Computed values

| crystal | space group | system | theory | remark | result |
|---|---|---|---|---|---|
| TaGaF3 | No. 221 | - | MS1 | doubtful: a missing or small moment may come from starting with too little spin, or none | D(E) averaged from about 0.4 eV below to about 0.4 eV above E_F 1.042 states/eV per atom |
| BaGa2GeO6 | R3 | R3 order with 33% unlike pairs | WC | - | orientationally averaged effective hole mass (harmonic average) 1.496 m₀ |
| HfZr2SiO8 | No. 71 | - | DFT (r2SCAN) | - | electron band mass 0.92 m₀ |
| Nb2SbO7F | No. 65 | - | DFT-LDA | doubtful: it includes the strain energy of another functional's geometry | formation energy -2.58 eV per atom |
| CuGa2SbS2 | No. 119 | - | PET-MAD-S 1.6 (machine-learned potential) | - | atomic volume 21.9 Å³ per atom |
| NaZn2AlSe4 | No. 121 | - | DFT (r2SCAN) | - | θ_D from elastic constants 239.2 K |
| Ti2FeNi9 | No. 123 | - | hybrid DFT (HSE06) | - | magnetization M 0.49 μB/atom |
| Ba6Bi3N2 | No. 139 | uniaxial [110] strain of -1% | DFT (PBEsol) | - | atomic volume 35.7 Å³ per atom |